Simulation summary

| crystal | symmetry | case | method | remark | result |
|---|---|---|---|---|---|
| NaTeI4 | I-4m2 | - | r2SCAN+rVV10 | - | daylight through a 10 nm film 59 % |
| ScPtGa2 | Cmcm | - | DFT (r2SCAN) | - | field gradient Vzz (Pt) 13.0 ×10²¹ V/m²; field gradient's asymmetry (Pt) 0.08 |
| monoclinic gallia | - | hafnium on the gallium site complexed with a vacancy on the oxygen sublattice | hybrid DFT (HSE06) | Hf_Ga–v_O(+3) is lower with its parts further apart | binding energy (positive if they attract) (Fermi level at the host's own trapped hole's level) -1.14 eV; binding energy (positive if they attract) (Fermi level at mid-gap) -1.14 eV |
| K2ZrSi3O9 | P63/m | electrons | HSE06 + spin-orbit coupling | - | Seebeck coefficient at 300 K (doping 1e+21 per cm³) -45 μV/K |
| VPd5 | Cmmm | - | DFT (r2SCAN) | - | Curie Weiss temperature 219 K |
| Zr2Rh2Au | P4/mbm | 197Au Mössbauer resonance | DFT (r2SCAN) | - | quadrupole splitting (Au) 3.66 mm/s; field gradient Vzz (Au) 34.5 ×10²¹ V/m²; field gradient's asymmetry (Au) 0.00 |
| foordite tin niobate | - | fluorine on the oxygen site, 8f site at (0.14, 0.46, 0.93), most favorable growth conditions for the defect | r2SCAN with HSE06 band edges | further charges may be stable | formation energy with Fermi level in mid gap -0.12 eV |
| α-quartz SiO2 | P3221 | Al on Si's site next to C on O's site | DFT (r2SCAN) | - | binding energy (positive if they attract) (Al_Si(-1) + C_O(-1) → Al_Si–C_O(-2)) -1.39 eV |
| Ba3ReN4 | Pmn21 | - | DFT (r2SCAN) | - | volume 23 Å³/atom |
| MnSb3 | Pnma | - | r2SCAN + spin-orbit coupling | - | orbital moments (spins along a, Mn) 0.032 μB; orbital moments (spins along c, Mn) 0.032 μB |
| Cu4AuGe | Imma | 197Au Mössbauer resonance | DFT (r2SCAN) | - | quadrupole splitting (Au) -0.84 mm/s; field gradient Vzz (Au) -7.85 ×10²¹ V/m²; field gradient's asymmetry (Au) 0.25 |
| AgIr2F11 | I4/mcm | - | r2SCAN shifted to the HSE06 gap | - | refractive index at 589 nm 0.73 |
| MnPt3 | P63/mmc | - | DFT (r2SCAN) | - | field gradient Vzz (Pt) 3.11 ×10²¹ V/m²; field gradient's asymmetry (Pt) 0.93 |
| CaBi6V4O20 | P-1 | Mo on V's site, site 2i at 0.06 0.27 0.76, in the growth that favours it most | r2SCAN with HSE06 band edges | - | formation energy with Fermi level at valence band top (charge +1) -2.25 eV; formation energy with Fermi level at valence band top (charge -1) 4.68 eV |
| Ia-3 Dy2O3(110) on Fm-3m PbS(100) | - | - | r2SCAN+rVV10 with HSE06 band edges | 4f levels left out; this method missed its lab check | conduction offset (film less substrate) 2.47 eV |
| V2CrPtN | P4/mmm | - | r2SCAN + spin-orbit coupling | - | magnetic anisotropy constant -1.33 MJ/m³; magnetic anisotropy energy -0.17 meV per magnetic atom |